LiMnF4 (lithium manganese fluoride) in P21/c, no. 14, element: Li by PBEsol+U+V (each end's U and V by linear response) => V_avg for 100% Li extraction from PBEsol+U+V 6.21 V